We ran DFT-r2SCAN on Pb₄S₂SeTe (space group Cm, #8) (remark: doubtful) and found that its orientationally averaged effective hole mass (harmonic average) is 0.158 m0. When RbTlHfF6 (space group P312) is calculated with DFT-r2SCAN (remark: doubtful), the orientationally averaged effective hole mass (harmonic average) is 5.787 m0. We ran r2SCAN+rVV10 on La₄O₄TeS (space group Cmmm, #65) and found that its orientationally averaged effective hole mass (harmonic average) is 0.693 m0. We ran optB88-vdW on ordered Cs₀.₄Rb₀.₆H (space group C2/m, #12) (remark: doubtful) and found that its orientationally averaged effective hole mass (harmonic average) is 1.139 m0. When CdGaAlSTeSe2 (space group P1) is calculated with DFT-r2SCAN (remark: doubtful), the orientationally averaged effective hole mass (harmonic average) is 0.763 m0. When MgZnHg2S4 (space group Cm) is calculated with DFT (LDA), the orientationally averaged effective hole mass (harmonic average) is 0.223 m0. When the yttrium zinc titanium oxide Y₂ZnTiO₆ (space group R3̄, #148) is calculated with DFT-PBEsol, the orientationally averaged effective hole mass (harmonic average) is 1.012 m0, the Voigt–Reuss–Hill shear modulus is 51.25 GPa, the modulus of elasticity (Hill average) is 135.6 GPa, the single-crystal elastic constant C11 is 270.6 GPa and the single-crystal elastic constant C12 is 155.6 GPa. We ran r2SCAN+D3(BJ) on Ca2OTe (space group I-42d) and found that its orientationally averaged effective hole mass (harmonic average) is 1.883 m0. When SrNiSO₆ (space group P312, #149) is calculated with HISS+SOC (remark: doubtful), the orientationally averaged effective hole mass (harmonic average) is 2.919 m0. When NaLiMg₂B₂N₄ (space group C222, #21) is calculated with TASK, the orientationally averaged effective hole mass (harmonic average) is 1.414 m0. When the strontium aluminum gallium telluride SrAlGaTe₄ (space group I222, #23) is calculated with TASK (remark: doubtful), the orientationally averaged effective hole mass (harmonic average) is 0.345 m0. When the magnesium cadmium mercury sulfide MgCdHgS₃ (space group Cm, #8) is calculated with DFT (LDA), the orientationally averaged effective hole mass (harmonic average) is 0.289 m0. We ran DFT-PBEsol on the strontium lanthanum iron oxide Sr₂LaFeO₆ (space group Fm3̄m, #225) (remark: not the ground state; doubtful) and found that its orientationally averaged effective hole mass (harmonic average) is 1.791 m0. When the scandium indium aluminum nitride Sc₃In₃AlN₇ (space group R3m, #160) is calculated with DFT-PBEsol, the orientationally averaged effective hole mass (harmonic average) is 0.524 m0, the Voigt–Reuss–Hill shear modulus is 119.7 GPa, the modulus of elasticity (Hill average) is 299.9 GPa, the single-crystal elastic constant C11 is 387.4 GPa and the single-crystal elastic constant C12 is 124.8 GPa. We ran DFT-HSE06 on CdInGaSnAs₄ (space group I4̄, #82) and found that its orientationally averaged effective hole mass (harmonic average) is 0.092 m0 and its formation energy referenced to the I4̄2m phases of CdIn₂SnAs₄ and CdGa₂SnAs₄ is -2.285 meV atom⁻¹. When RbCdIrI2Br2Cl2 (space group P1) is calculated with DFT-PBEsol, the orientationally averaged effective hole mass (harmonic average) is 2.019 m0, the Voigt–Reuss–Hill shear modulus is 4.49 GPa, the modulus of elasticity (Hill average) is 12.16 GPa, the maximum zone-centre vibrational frequency of the computational cell is 319.9 cm⁻¹, the formation energy referenced to the C2 phases of RbCdIrBr₄Cl₂ and RbCdIrI₄Cl₂ is -3.748 meV atom⁻¹ and the Voigt-Reuss-Hill Poisson ratio ν_VRH is 0.353.